CrCu<sub>8</sub>(001) slab (space group I4/mmm), 7.3 Å thin film by GGA-PBEsol → γ<sub>surf</sub> 1.83 J/m²
NaBeP(11-20) slab (space group P-6m2), 9.1 Å thin film by r²SCAN → γ<sub>surf</sub> 1.00 J/m²
Eu<sub>2</sub>CN<sub>2</sub>Cl<sub>2</sub>(100) slab (space group C2/m), 9.4 Å thin film by PET-OMat-S (machine-learned potential) → γ<sub>surf</sub> 0.57 J/m²
Pb<sub>2</sub>SnSSe<sub>2</sub>(11-20) slab (space group P-3m1), 4.2 Å thin film by HSE (remark: doubtful: it includes the strain energy of another functional's geometry) → γ<sub>surf</sub> 0.14 J/m²